Task: estimate the r2SCAN+rVV10 result for the band of the bend of OH bonded to Si (mixed with the Si-O stretch of OH bonded to Si; motion of the slab's own bonds; the lower in wavenumber of 2 such; one mode per cell) at the reacting site after the step O-H* + Hf(MeCp)2Me(OMe) → O-Hf(MeCp)Me(OMe)* + MeCpH on α-cristobalite SiO2(101) with 4.9 single silanols per nm² (1.6 nm² cell) (remark: the product may have lower forms).
Answer: share of the named motion in the band 49 %